β-trisilicon tetranitride, neutral native silicon interstitial, 28-atom cell, Si-rich by GGA-PBE → formation enthalpy 6.31 eV